DFT results

We ran GGA-PBEsol on Pb3Y (space group Pm-3m, no. 221) (in the CaPb3 lattice) and found that its directionally averaged resistivity–mean free path product is 10.27 10⁻¹⁶ Ω m².
We ran GGA-PBEsol on CrP2 (space group P6/mmm) (remark: not the ground state) and found that its directionally averaged resistivity–mean free path product is 5.410 10⁻¹⁶ Ω m², its bulk resistivity × MFP, basal plane is 5.662 10⁻¹⁶ Ω m² and its product of resistivity and electron mean free path along the c direction is 4.968 10⁻¹⁶ Ω m².
When AlNbRu2 (space group P4/mmm) is calculated with GGA-PBE, the directionally averaged resistivity–mean free path product is 20.21 10⁻¹⁶ Ω m², the bulk resistivity × MFP, basal plane is 16.22 10⁻¹⁶ Ω m², the product of resistivity and electron mean free path along the c direction is 39.75 10⁻¹⁶ Ω m², the Poisson's ratio νH in the Hill approximation is 0.290, the speed of sound (longitudinal, polycrystalline) is 6.361 km/s and the polycrystalline shear wave velocity is 3.459 km/s.
When AgAl2Co2 (space group R-3m, no. 166) is calculated with GGA-PBEsol, the directionally averaged resistivity–mean free path product is 10.31 10⁻¹⁶ Ω m², the bulk resistivity × MFP, basal plane is 8.986 10⁻¹⁶ Ω m² and the product of resistivity and electron mean free path along the c direction is 14.60 10⁻¹⁶ Ω m².